amorphous InGaZnO4 with a low mass density of 4.75 g cm⁻³, O atom (bonded to 1 In, 1 Ga and 1 Zn; 3.27 Å from the defect) at interstitial H (charge -1; as a hydroxyl; nearest metals Ga at 2.5 Å, Zn at 2.7 Å, In at 2.8 Å, In at 3.1 Å and In at 3.1 Å)
functional: LAK on r2SCAN geometries
remark: such values missed their lab check; a learned potential made the glass; metals trap two of the electrons, and in HSE06 such forms are almost never as stable as charge +1; includes a lasting rearrangement of the glass
¹⁷O quadrupolar coupling constant C_Q: 5.52 MHz